barium platinum phosphide (Ba8PtP2) in C2/m by r2SCAN meta-GGA -> Drude plasma energy ħΩ_p 0.81 eV, Fermi-surface rms average of v_F 1.68 ×10⁵ m/s, product of resistivity and mean free path 137 ×10⁻¹⁶ Ω m², minimum plasma frequency 0.68 eV, largest principal value of ω_p 0.96 eV, resistivity–mean free path product along the best axis 112 ×10⁻¹⁶ Ω m²
antiperovskite Y3SnC by r2SCAN meta-GGA -> Drude plasma energy ħΩ_p 3.15 eV, Fermi-surface rms average of v_F 4.49 ×10⁵ m/s, product of resistivity and mean free path 22.6 ×10⁻¹⁶ Ω m²
LaMgNiCd intermetallic in Cmc21 by r2SCAN meta-GGA -> Drude plasma energy ħΩ_p 3.35 eV, Fermi-surface rms average of v_F 4.17 ×10⁵ m/s, product of resistivity and mean free path 19.5 ×10⁻¹⁶ Ω m², minimum plasma frequency 2.55 eV, largest principal value of ω_p 4.16 eV, resistivity–mean free path product along the best axis 13.0 ×10⁻¹⁶ Ω m²
MnPd12Au3 intermetallic in P4/mmm by r2SCAN meta-GGA -> Drude plasma energy ħΩ_p 5.24 eV, Fermi-surface rms average of v_F 4.12 ×10⁵ m/s, product of resistivity and mean free path 9.60 ×10⁻¹⁶ Ω m², minimum plasma frequency 5.10 eV, largest principal value of ω_p 5.31 eV, resistivity–mean free path product along the best axis 9.41 ×10⁻¹⁶ Ω m²
La3PtAu3 in C2/m by r2SCAN meta-GGA -> Drude plasma energy ħΩ_p 3.01 eV, Fermi-surface rms average of v_F 3.80 ×10⁵ m/s, product of resistivity and mean free path 22.2 ×10⁻¹⁶ Ω m², minimum plasma frequency 2.50 eV, largest principal value of ω_p 3.57 eV, resistivity–mean free path product along the best axis 15.9 ×10⁻¹⁶ Ω m²
Rh2MnIn intermetallic in P4/mmm by r2SCAN meta-GGA -> Drude plasma energy ħΩ_p 4.53 eV, Fermi-surface rms average of v_F 5.60 ×10⁵ m/s, product of resistivity and mean free path 14.9 ×10⁻¹⁶ Ω m², minimum plasma frequency 4.42 eV, largest principal value of ω_p 4.75 eV, resistivity–mean free path product along the best axis 13.2 ×10⁻¹⁶ Ω m²
ruthenium iridium oxide (Ru7IrO16) in Immm by r2SCAN meta-GGA -> Drude plasma energy ħΩ_p 2.25 eV, Fermi-surface rms average of v_F 2.43 ×10⁵ m/s, product of resistivity and mean free path 26.5 ×10⁻¹⁶ Ω m², minimum plasma frequency 2.23 eV, largest principal value of ω_p 2.27 eV, resistivity–mean free path product along the best axis 24.9 ×10⁻¹⁶ Ω m²
La4NiRh2 in Fdd2 by r2SCAN meta-GGA -> Drude plasma energy ħΩ_p 2.13 eV, Fermi-surface rms average of v_F 2.80 ×10⁵ m/s, product of resistivity and mean free path 33.7 ×10⁻¹⁶ Ω m², minimum plasma frequency 1.73 eV, largest principal value of ω_p 2.56 eV, resistivity–mean free path product along the best axis 24.9 ×10⁻¹⁶ Ω m²
Mg5PtIn intermetallic in P4/mmm by r2SCAN meta-GGA -> Drude plasma energy ħΩ_p 6.02 eV, Fermi-surface rms average of v_F 9.29 ×10⁵ m/s, product of resistivity and mean free path 13.2 ×10⁻¹⁶ Ω m², minimum plasma frequency 5.61 eV, largest principal value of ω_p 6.22 eV, resistivity–mean free path product along the best axis 12.4 ×10⁻¹⁶ Ω m²
platinum vanadium telluride (PtVTe2) in P21/c by r2SCAN+rVV10 -> Drude plasma energy ħΩ_p 0.89 eV, Fermi-surface rms average of v_F 1.46 ×10⁵ m/s, product of resistivity and mean free path 98.3 ×10⁻¹⁶ Ω m², minimum plasma frequency 0.71 eV, largest principal value of ω_p 0.99 eV, resistivity–mean free path product along the best axis 80.0 ×10⁻¹⁶ Ω m²
barium copper arsenide (BaCu6As2) in P4/mmm by r2SCAN meta-GGA -> Drude plasma energy ħΩ_p 4.36 eV, Fermi-surface rms average of v_F 5.96 ×10⁵ m/s, product of resistivity and mean free path 17.6 ×10⁻¹⁶ Ω m², minimum plasma frequency 3.40 eV, largest principal value of ω_p 4.77 eV, resistivity–mean free path product along the best axis 15.3 ×10⁻¹⁶ Ω m²
NbFeIrAl intermetallic in F-43m by r2SCAN meta-GGA -> Drude plasma energy ħΩ_p 2.57 eV, Fermi-surface rms average of v_F 3.52 ×10⁵ m/s, product of resistivity and mean free path 27.1 ×10⁻¹⁶ Ω m²
Ba5Au intermetallic in Cm by r2SCAN meta-GGA -> Drude plasma energy ħΩ_p 0.82 eV, Fermi-surface rms average of v_F 1.84 ×10⁵ m/s, product of resistivity and mean free path 149 ×10⁻¹⁶ Ω m², minimum plasma frequency 0.57 eV, largest principal value of ω_p 1.00 eV, resistivity–mean free path product along the best axis 113 ×10⁻¹⁶ Ω m²
SrCoZn3 in Pm-3m by r2SCAN meta-GGA -> Drude plasma energy ħΩ_p 3.35 eV, Fermi-surface rms average of v_F 4.32 ×10⁵ m/s, product of resistivity and mean free path 20.5 ×10⁻¹⁶ Ω m²
NaCePu2Se4 in P2/m by r2SCAN+rVV10 -> Drude plasma energy ħΩ_p 0.86 eV, Fermi-surface rms average of v_F 1.30 ×10⁵ m/s, product of resistivity and mean free path 91.6 ×10⁻¹⁶ Ω m², minimum plasma frequency 0.24 eV, largest principal value of ω_p 1.41 eV, resistivity–mean free path product along the best axis 34.3 ×10⁻¹⁶ Ω m²
A15 Nb3Pt by r2SCAN meta-GGA -> Drude plasma energy ħΩ_p 2.72 eV, Fermi-surface rms average of v_F 1.84 ×10⁵ m/s, product of resistivity and mean free path 13.8 ×10⁻¹⁶ Ω m²